At the PBE0-D3(BJ)//ωB97X-D3(BJ) level, the product complex of the vapor-phase ligand redistribution AlH(CH$_3$)$_2$ + SiH$_2$Cl$_2$ → AlH(CH$_3$)Cl + SiH$_2$ClCH$_3$ (singlet spin state) (remark: not checked against measurements) shows an enthalpy at 298 K relative to the separated reactants of -125.5 kJ/mol.
According to hybrid DFT (HSE06), Sr$_2$Pd$_3$P$_3$ (Immm) (r2SCAN-relaxed structure, a < b < c) has a ballistic conductance per area (across the (111) plane) of 0.316 ×10¹⁵ S/m².
According to hybrid DFT (HSE06), wurtzite GaN with Li on 8.33% of the cation sites and P on 8.33% of the cation sites (stress-free, one quasi-random Ga40Li4P4N48 cell) (remark: not checked against measurements) has a lattice constant a of 3.166 Å and a lattice constant c of 5.159 Å.
At the transition-state theory on r2SCAN+rVV10 level, the reaction AlMe3 → AlMe2* + Me* (AlMe3 = trimethylaluminium) at a full inhibitor layer of bis(dimethylamino)dimethylsilane (bound by SiMe2(NMe2)2 → SiC6H17N2* + ½ H2; 1.9 per nm²) on clean Ru(0001) surface (A = 1.57 nm², P = 10 Pa) (remark: not checked against measurements; from a constrained structure, not a true saddle; the inhibitors move aside, over an unknown barrier; the top may be a constrained point on the way into the layer; with estimated vibrations) shows a log10 of the prefactor of the reaction from the adsorbed state in s⁻¹ (250 °C) of 13.1 and a log10 of the rate constant of the reaction from the adsorbed state in s⁻¹ (250 °C) of 4.4.